We ran DFT (PBEsol) on Ba2IrZnO6 (Fm-3m) (-1% biaxial strain in the (001) plane) (remark: not the ground state; without LO-TO splitting) and found that its highest zone-center phonon is 739 cm⁻¹.
We ran HSE06 hybrid DFT on SrV2O6 (C2/m) (remark: without LO-TO splitting) and found that its highest zone-center phonon is 1048 cm⁻¹.
We ran AM05 on KLi2Sb (Fm-3m) (remark: without LO-TO splitting) and found that its highest zone-center phonon is 246 cm⁻¹.
When MgCd2Be2Te5 (I-4m2) (sheared by +3.38% between the [001] and [110] axes) is calculated with DFT (PBEsol) (remark: without LO-TO splitting), the highest zone-center phonon is 460 cm⁻¹.
When W2Nb3C5 (P-6m2) is calculated with DFT (PBEsol) (remark: without LO-TO splitting), the highest zone-center phonon is 714 cm⁻¹.
We ran DFT (PBEsol) on Mg4AlSn (P4/mmm) (remark: without LO-TO splitting) and found that its highest zone-center phonon is 274 cm⁻¹.
When MgHgSi2As4 (I-4) is calculated with DFT (PBEsol) (remark: without LO-TO splitting), the highest zone-center phonon is 383 cm⁻¹.
When FrRbAg2Te2 (P-3m1) (at 1.5 GPa) is calculated with r2SCAN meta-GGA (remark: without LO-TO splitting), the highest zone-center phonon is 140 cm⁻¹.
When BaSrScNbO6 (Cm) ((001) biaxial strain, ε = -0.5%) is calculated with DFT (PBEsol) (remark: without LO-TO splitting), the highest zone-center phonon is 804 cm⁻¹.
When MgZrTeO6 (P312) ((11-20) biaxial strain, ε = +1%) is calculated with PET-MAD-S 1.6+D3(BJ) (machine-learned potential) (remark: without LO-TO splitting), the highest zone-center phonon is 676 cm⁻¹.
We ran MACE-MPA-0 (machine-learned potential) on YCd2SbO6 (R3) (remark: without LO-TO splitting) and found that its highest zone-center phonon is 669 cm⁻¹.
When YCr2Ga2C (P4/mmm) is calculated with r2SCAN meta-GGA (remark: without LO-TO splitting), the highest zone-center phonon is 600 cm⁻¹.